{"formula": "α-cristobalite SiO2(101) with 4.9 single silanols per nm²", "case": "band of the bend of OH bonded to Si (mixed with the motion of the slab's own bonds; the higher in wavenumber of 2 such; one mode per cell) at the reacting site before the step O-H* + Si(nPr)Cl3 → O-Si(nPr)Cl2* + HCl, 1.6 nm² cell", "xc": "rev-vdW-DF2", "remark": "such values missed their lab check in r2SCAN+rVV10", "harmonic frequency ω [cm⁻¹]": 975}
{"formula": "gaseous Ge(SiH3)2", "case": "name: bis(silyl)germanium", "xc": "PBE0-D3(BJ)//ωB97X-D3(BJ)", "ionisation energy (vertical) [eV]": 8.49}